Computed values

TaSn2S4Se2 (P-3m1), Ga substituting for Sn, 1 in 8
functional: MS-B86bl
N(E) within ~0.4 eV of EF: 0.328 states/eV per atom

Ba2VS4 (P2_1/m), neutral S-site vacancy (v_S) (site 2 of 3), 28-atom supercell
functional: PBEsol
N(E) within ~0.4 eV of EF: 0.441 states/eV per atom
spin polarization near the Fermi level: 87.70 %
net μ_spin per cell: 6 μ_B
largest local spin magnetic moment μ_spin: 1.619 μ_B